Simulation summary

crystal & space group & system & method & remark & result \\
\hline
O$_{3}$ on fluorine-treated anatase TiO$_{2}$(001), terminal F density 4.7 nm⁻² & - & not dissociated, surface concentration 0.78E14 cm-2 & r2SCAN+rVV10 & the real surface's reconstruction is left out & deformation energy of the substrate 0.14 eV; deformation energy of the adsorbate 0.02 eV; interaction term of the adsorption energy, with adsorbate and surface in their deformed geometries -0.64 eV; E$_{ads}$,nl (nonlocal dispersion part of the adsorption energy) -0.18 eV; zero-point vibrational energy difference upon adsorption 0.05 eV; highest adsorbate harmonic frequency 1215 cm^-1 \\
CHCO(ads) → CH(ads) + CO(ads) on Ir(100) & - & - & rev-vdW-DF2 & - & C–C separation in the transition state of the bond undergoing scission 1.86 Å; imaginary frequency of the transition state (magnitude, rigid slab) 697 cm^-1; net atomic Bader charges summed over the adsorbate in the transition state -0.47 e; zero-point energy correction to the forward activation energy -0.08 eV \\
wurtzite ZnO & - & Sb$_{\mathrm{Zn}}$ defect, net spin moment: 1 μB for charge +2, 0 μB for charge +1 & HISS & one charge is never the lowest (negative U); such barriers missed their lab check, and real ones can be far lower & electron capture barrier E$_{b}$ (classical, CCD, initial charge state q = +2) 0.19 eV; electron capture barrier from Marcus theory (initial charge state +2) 0.07 eV; classical thermal barrier for hole capture from the 1D configuration-coordinate model, starting charge state +1 0.24 eV; nonradiative hole capture barrier in the Marcus approximation, charge state +1 before capture 0.22 eV \\
amorphous In-Ga-Zn oxide (In:Ga:Zn = 2:1:1) & - & O atom (neighbours Zn at 1.94 Å (which has 4 O), In at 2.05 Å (4 O), In at 2.12 Å (5 O); 2.82 Å from the defect) at an O vacancy with one H 3.2 Å away (charge 0; as H on metal; the missing O was bonded to 2 Ga and 1 Zn; the metals nearest to the vacant site are Ga at 1.8 Å, In at 1.9 Å, Zn at 1.9 Å, Ga at 3.2 Å and Ga at 3.3 Å) & LAK on r2SCAN geometries & a learned potential made the glass; this form is never the stable one in HSE06 & integrated s spin density within the atom's PAW sphere 0.008 electrons; p-orbital spin population in the atom's PAW sphere 0.087 electrons \\
gas-phase oxidative addition of N2H4 to RuCl2(CO)2 to form Ru(NH2)2Cl2(CO)2 & - & - & PW6B95-D3(BJ)//ωB97X-D3(BJ) & the same calculation in ωB97M-V missed its lab check on transition metals' reaction enthalpies & Δ$_{r}$H(298 K) -74.3 kJ/mol \\
Si-I & - & N$_{\mathrm{i}}$–As$_{\mathrm{Si}}$, net spin moment: 1 μB for charge +1, 0 μB for charge 0 & HISS & one charge is never the lowest (negative U); such values missed their lab check & vertical emission energy for radiative electron capture at charge state +1 0.63 eV; Franck-Condon photoionization energy for hole release from charge +1 0.79 eV \\
monoclinic ZrO$_{2}$ & P2$_{1}$/c & Pd$_{\mathrm{Zr}}$ defect, net spin moment: 1 μB for charge -3, 0 μB for charge -4 & HISS & it has rearranged away from the named sites; this method missed its lab check & (−3/−4) defect level above the top of the valence band 5.56 eV; (−3/−4) defect level below the bottom of the conduction band 0.58 eV \\
α-Al$_{2}$O$_{3}$ & R$\bar{3}$c & Ge$_{\mathrm{Al}}$–Ca$_{\mathrm{Al}}$, charge +1, spin 1/2, about C1 symmetry, nucleus: Al with 6 O at 1.80 to 2.18 Å, 2.18 Å from the atom with the most spin & PBEsol on HSE06 geometries & - & ²⁷Al quadrupolar coupling constant -6.90 MHz; Voronoi atomic spin population ρ -0.002 electrons \\
(0001)-oriented wurtzite Al$_{0.67}$Sc$_{0.33}$N between short-circuited titanium-terminated TiN(111) electrodes & - & 8 cation planes thick, ordered alloy with zigzag chains of the rarer cation, rock-salt TiN strained to fit the film, abrupt single-domain model, with Mo in place of the metal of the electrode's first plane at its top interface, at the top electrode & r2SCAN+rVV10 & this method missed its lab check; the electrode is strained by up to 5.6%; an electrode reconstructed; includes any change in the interface's bonding & Φ$_{n}$(P away from electrode) − Φ$_{n}$(P toward electrode) -0.81 eV; λ$_{eff}$ of the electrode/film interface -0.031 Å \\
trivalent germanium center (three Ge-Ge back bonds) plus added chlorine near the (001) Ge/Al$_{2}$O$_{3}$ boundary & - & distance from interface 1 0.3 Å, within Ge, upper (001) face adjoining Al$_{2}$O$_{3}$ & HISS & one site in one model; includes a wider rearrangement of the stack; the site was built around H, so may be tight; a lower structure may be missing; the passivant also bonds to other atoms; not checked against measurements & binding energy E$_{b}$ with respect to a free Cl atom (E$_{F}$ at the Ge VBM, E$_{b}$ > 0 if bound) 0.60 eV; Cl detachment energy to a free atom (electron chemical potential at Ge midgap, positive if bound) 1.07 eV; E$_{b}$ vs. free Cl atom (E$_{F}$ = E$_{C}$ of Ge, positive if bound) 1.53 eV \\
gas-phase dissociative ionization of MoCl$_{5}$(py) forming pyridine⁺ and neutral MoCl$_{5}$ plus 2 e⁻ & - & py: pyridine & r2SCAN-D4//ωB97X-D3(BJ) & not checked against measurements & thermochemical threshold E$_{th}$(0 K) 9.92 eV \\
an extra N atom in amorphous Ta50N32O18 & - & in one cell, at the highest saddle of the easiest endless path, with nearby atoms Ta 1.98, Ta 2.03, Ta 2.08, Ta 2.13 Å away, without zero-point energy & DFT-r2SCAN & not checked against measurements; a most stable site has a host atom moved to another place, and a lower one may have been missed; an unconverged hop may be higher; exchange with the host's own atoms wasn't searched, and may be easier; for H in metallic glasses such barriers are mostly above the measured ones; a learned potential made the glass & diffusion energy barrier 2.37 eV \\
amorphous InGaZnO$_{4}$ with an amorphous SiO$_{2}$ overlayer (model #2) & - & O atom (bonded to 2 Si at 1.60 to 1.64 Å with an angle of 123°; 3.5 Å from the defect's centre; 5.9 Å into the amorphous SiO2 from the other interface) at an O vacancy (charge 0; 5.7 Å into the amorphous SiO2 from the interface) in a stack & r2SCAN ΔSCF on HSE06 geometries & atoms' shifts narrowly missed their lab check; one small model of the interface & O 1s core-level shift relative to the same atom in the defect-free structure -0.05 eV \\
amorphous Al2O3 on β-Ga2O3(-201) & - & Ga atom (bonded to 1 H at 1.75 Å and 3 O at 1.79 to 1.83 Å; bonded to the added H; 0.5 Å into the β-Ga2O3 from the interface) at an O vacancy with added 2 H (charge +2; 2.4 Å into the β-Ga2O3 from the interface) in a stack & HSE06 ΔSCF & atoms' shifts narrowly missed their lab check; one small model of the interface; the glass has partly ordered & ΔBE of the Ga 2p level relative to the mean β-Ga$_{2}$O$_{3}$ line without the defect 0.84 eV \\
In-Zn-O in the amorphous phase (In:Zn at. ratio 1:5) & - & Zn atom (bonded to 4 O; 3.56 Å from the defect) at an O vacancy (charge 0; the missing O was bonded to 2 In and 2 Zn; nearest metals Zn at 1.7 Å, In at 1.9 Å, In at 2.3 Å, Zn at 2.3 Å and Zn at 2.9 Å) & LAK on r2SCAN geometries & such values missed their lab check; a learned potential made the glass; it may ionize in a larger cell & nuclear quadrupole coupling constant C_Q of ⁶⁷Zn 19.0 MHz \\
amorphous SiO2 with 4.1 OH per nm² & - & band of the Si-O stretch of OH bonded to Si (2 modes per cell) at the reacting site before the step O-H* + (O)2Hf(NEtMe)2* → (O)3Hf(NEtMe)* + HNEtMe (earlier: Hf(NEtMe)4 binds at O-H and loses NEtMe as HNEtMe, then the grafted group loses NEtMe as HNEtMe to another O-H), 1.5 nm² cell & r2SCAN+rVV10 & such values missed their lab check in r2SCAN+rVV10; one small patch, and a learned potential made the glass & intensity-weighted centroid of the harmonic frequencies 990 cm^-1 \\
amorphous InGaZnO$_{4}$ cooled from the melt at 270 K/ps & - & metal atom (of those within 4 Å) whose 1s level changes most at interstitial H (charge +1) & LAK on r2SCAN geometries & such values missed their lab check, which had only other elements; a learned potential made the glass; most sites include a lasting rearrangement of the glass & absolute value of C_Q(¹¹⁵In), averaged over 9 In-occupied sites 218 MHz; magnitude of the ¹¹⁵In NQCC C_Q, lowest of 9 In-occupied sites 87 MHz; unsigned quadrupolar coupling C_Q of the ¹¹⁵In nucleus, greatest value among 9 sites where the species is In 313 MHz; site-to-site variation in the absolute ¹¹⁵In quadrupole coupling constant C_Q (1σ, 9 indium sites) 78 MHz; mean magnitude of the ¹¹⁵In quadrupolar coupling constant C_Q over the 4 sites coordinated by 5 O 190 MHz \\
SiO$_{2}$-covered Si(001) (model #3) & - & Si vacancy with added H (charge +1; 3.1 Å into the Si from the interface; nearest its centre are H at 0.6 Å, Si at 1.9 Å and Si at 2.1 Å) in a stack & PBEsol on HSE06 geometries & atoms' shifts narrowly missed their lab check; one small model of the interface; atoms move off their sites & defect-induced initial-state O 1s CLS of a single atom at 3.9 Å from the centre of the defect 0.35 eV; defect-induced initial-state Si 2p CLS of a single atom at 4.1 Å from the centre of the defect 0.20 eV; defect-induced initial-state Si 2p CLS of a single atom at 4.2 Å from the centre of the defect 0.29 eV; defect-induced initial-state O 1s CLS of a single atom at 4.2 Å from the centre of the defect 0.41 eV; defect-induced initial-state Si 2p CLS of a single atom at 4.3 Å from the centre of the defect 0.14 eV \\
wurtzite AlN & - & Mg$_{\mathrm{Al}}$–Li$_{\mathrm{Al}}$, charge -1, spin 1, about Cs symmetry, nucleus: N with 3 Al at 1.90 to 1.91 Å and 1 Li at 2.23 Å, 3.48 Å from the atom with the most spin & DD-PBE0 on HSE06 geometries & - & ¹⁴N Fermi contact hyperfine constant 10.1 MHz; axial part b of the ¹⁴N hyperfine interaction (A∥ = a$_{iso}$ + 2b) 17.6 MHz; C$_{Q}$(¹⁴N) 5.57 MHz; Voronoi atomic spin population ρ 0.757 electrons \\
SiH3SiH2 adsorbed on Ni/Si-terminated NiSi(111) precovered with 2.6 PF3 per nm² & - & 1.16 nm² cell & rev-vdW-DF2 & - & shortest bond between an Si atom of the adsorbate and an Si atom of the surface 2.37 Å; longest intra-adsorbate Si-H bond length 1.50 Å; length of the Si–Si bond in the adsorbed state 2.36 Å \\
extra strontium atom in amorphous hydrogenated silicon carbide (a-SiC:H) with H content of 42% & - & q = 0, ensemble mean over amorphous models, lowest-energy site in each & DFT-r2SCAN & not checked against measurements; the glass is a bond-switching model & solution energy relative to bulk Sr -0.41 eV; incorporation energy relative to an isolated Sr atom -2.24 eV \\
amorphous form of Ga$_{2}$O$_{3}$ & - & H atom (neighbours Ga at 1.57 Å (which has 4 O), Ga at 2.07 Å (3 O); nearest O at 2.36 and 2.46 Å) at an O vacancy holding one H (charge -1; as H on metal; the missing O was bonded to 3 Ga; nearest metals Ga at 1.4 Å, Ga at 1.7 Å, Ga at 2.1 Å, Ga at 3.1 Å and Ga at 3.5 Å) & LAK on r2SCAN geometries & such values missed their lab check, which had only other elements; a learned potential made the glass; metals trap two of the electrons & ²H quadrupole coupling constant C_Q 0.075 MHz; quadrupole asymmetry parameter η 0.22 \\
zinc blende SiGe & - & vanadium interstitial, an ordered alloy, charge +1, spin 2, about Td symmetry, nucleus: Si with 4 Ge at 2.40 Å, 4.62 Å from the atom with the most spin, mean of 12 alike & DFT-HSE06 & the ground state is unsure; a mean over unlike nuclei or directions & Voronoi atomic spin population ρ 0.005 electrons; PAW-sphere s spin population of the atom 0.001 electrons; p-orbital spin population in the atom's PAW sphere -0.002 electrons; N$_{d}$↑ − N$_{d}$↓ in the atom's PAW sphere 0.001 electrons \\
Al(CH$_{3}$CH(CH$_{2}$)CH$_{3}$)(CH$_{3}$)* → Al(CH$_{3}$)* + CH$_{3}$CH(CH$_{2}$)CH$_{3}$* on the Al-terminated D0_23-ZrAl$_{3}$(110) surface & - & - & RPBE//rev-vdW-DF2 & this method puts whole depositions too far uphill & reaction energy for separately adsorbed reactants and products -0.30 eV \\
amorphous gallium zinc oxide (Ga:Zn = 1:5 in atomic ratio) with interstitial hydrogen & - & 150-atom model no. 2, E$_{F}$ = E$_{CBM}$, chemical potential from ½H$_{2}$ & DFT-HSE06 & a learned potential made the glass; not checked against measurements & E$_{form}$ (q = +1, most stable site) -1.23 eV \\
reaction Ti(CH3CH(CH3)O)4* + H* → Ti(CH3CH(CH3)O)3* + CH3CH(CH3)OH* on Si/Ti-terminated Ti5Si3(0001) & - & - & harmonic transition-state theory on r2SCAN+rVV10//rev-vdW-DF2 & the same calculation in rev-vdW-DF2 missed its lab check on barriers; run without spin, with rev-vdW-DF2's change with spin added; the program warned about an electronic state; the saddle is only one stage's, and another may be higher; a much lower path may exist; DFT didn't follow the whole path & log10(k$_{f}$/s⁻¹) at 200 °C, per site at unit coverages -17.7; log10(k$_{f}$/s⁻¹) at 300 °C, per site at unit coverages -12.3; log10(k$_{f}$/s⁻¹) at 400 °C, per site at unit coverages -8.5; log10 of the reverse rate coefficient in s⁻¹ per surface site at 300 °C, for unit coverages of the reacting species -0.7 \\
rearranged form of fluorinated monoclinic HfO2(-111), with F, after adsorbing 4.6 HF per nm² & - & removal of one surface atom as H2O(g), 1.31 nm² cell & r2SCAN+rVV10 & not checked against measurements; a rebuilt layer, which a real surface needn't reach; an upper bound & energy of removal at the most favourable site found, using surface ligands where any are needed 1.33 eV \\
luzonite AlGa$_{3}$As$_{4}$ & P$\bar{4}$3m & W$_{\mathrm{i}}$ defect, ordered alloy & DFT-r2SCAN & - & net atomic charge of W from Bader analysis, defect charge state +2 0.49 e; net atomic charge of W from Bader analysis, defect charge state +1 0.33 e; net atomic charge of W from Bader analysis, defect charge state 0 0.17 e \\
amorphous 1:1:2 indium-gallium-zinc oxide & - & O atom (bonded to 2 Ga at 1.79 to 1.80 Å), no defects, quench #7 & LAK on r2SCAN geometries & such values missed their lab check; a learned potential made the glass; the sign means little, as η is near 1 & C_Q(¹⁷O) 4.12 MHz \\
CaF$_{2}$ & Fm$\bar{3}$m & Au$_{\mathrm{Ca}}$ defect & DFT-HSE06 & spin-orbit coupling matters here, and is left out; less sure for a partly filled d or f shell; a charge may not be stable; the carriers may be the host's own; the host's gap may be too narrow & (+3/+2) defect level above the top of the valence band 0.25 eV; (+3/+2) defect level below the bottom of the conduction band 9.19 eV \\
anatase TiO$_{2}$ (I41/amd) doped with Sb on 6.25% of the Ti sites (1.8×10²¹ cm⁻³) & - & neutral dopants on a regular lattice, r2SCAN cell of the dopant-free crystal, SOC off & LAK on r2SCAN geometries & the same calculation in HSE06 missed its lab check & computed bandgap shift of the undoped host with the same number of added electrons and a uniform compensating background 0.086 eV; conductivity effective mass of the undoped host with an equal electron concentration in jellium 1.14 m0; unscreened plasma frequency of the undoped host with the same number of electrons in a jellium background 1.49 eV \\
In-Ga-O in the amorphous phase (In:Ga at. ratio 1:2) & - & O atom (bonded to 2 Ga; 3.37 Å from the defect) at interstitial H (charge -1; as H on metal; nearest metals Ga at 1.8 Å, In at 2.1 Å, In at 2.4 Å, In at 3.3 Å and Ga at 3.5 Å) & DFT-r2SCAN & such values missed their lab check; a learned potential made the glass; usually not the lowest form at this charge; includes a lasting rearrangement of the glass; the sign means little, as η is near 1 & C_Q(¹⁷O) -4.87 MHz; quadrupole asymmetry parameter η 0.99 \\